DFT results

*CH2CH(CH2)O → *CH2CH(CH)O + *H over Rh(100) | harmonic transition-state theory on optB88-vdW//rev-vdW-DF2 (remark: the same calculation in rev-vdW-DF2 missed its lab check on barriers) | log₁₀ of the forward rate constant kf (s⁻¹) at 200 °C: 6.2 | log₁₀ of the forward rate constant kf (s⁻¹) at 300 °C: 7.4 | log₁₀ of the forward rate constant kf (s⁻¹) at 400 °C: 8.3 | log10 of the backward rate constant in site⁻¹ s⁻¹ at 300 °C and unit coverages: 7.8
reaction chd* → cyclo[CH2CHCHCHCHCH]* + H* on Ru(0001) precovered with 1.3 dmbd per nm², 1.59 nm² cell, chd: 1,3-cyclohexadiene, dmbd: 2,3-dimethylbutadiene | harmonic transition-state theory on optB88-vdW//rev-vdW-DF2 (remark: the same calculation in rev-vdW-DF2 missed its lab check on clean surfaces' barriers; may be too fast, as any rise to the separated fragments isn't counted) | log₁₀ of the forward rate constant kf (s⁻¹) at 200 °C: 12.0 | log₁₀ of the forward rate constant kf (s⁻¹) at 300 °C: 12.2 | log₁₀ of the forward rate constant kf (s⁻¹) at 400 °C: 12.3
reaction IrCp(CO)2* + O* → Ir(CO)2* + cyclo[CH(O)CHCHCHCH]* on Ir(111) precovered with 5.0 O per nm², 1.61 nm² cell | harmonic transition-state theory on r2SCAN+rVV10//rev-vdW-DF2 (remark: the same calculation in rev-vdW-DF2 missed its lab check on clean surfaces' barriers; an adsorbate's ring lies on the surface, and has nearly left its metal; the barrier may be too low, as DFT didn't follow the whole path; DFT didn't follow the whole path; may be too fast, as any rise to the separated fragments isn't counted) | log10 k_fwd (s⁻¹ per site, unit coverages) at 200 °C: -2.7 | log10 k_fwd (s⁻¹ per site, unit coverages) at 300 °C: 0.2 | log10 k_fwd (s⁻¹ per site, unit coverages) at 400 °C: 2.2
transfer of one hydrogen atom from HCOOH* to the surface, leaving HCOO*, on Mo(321) initially covered with 2.4 Cp rings/nm², 1.67 nm² cell | harmonic transition-state theory on r2SCAN+rVV10//rev-vdW-DF2 (remark: the same calculation in rev-vdW-DF2 missed its lab check on clean surfaces' barriers; the layer has a lower arrangement that the search missed) | log₁₀ of the forward rate constant kf (s⁻¹) at 200 °C: 11.8 | log₁₀ of the forward rate constant kf (s⁻¹) at 300 °C: 12.0 | log₁₀ of the forward rate constant kf (s⁻¹) at 400 °C: 12.2 | log10 of the backward rate constant in site⁻¹ s⁻¹ at 300 °C and unit coverages: -1.1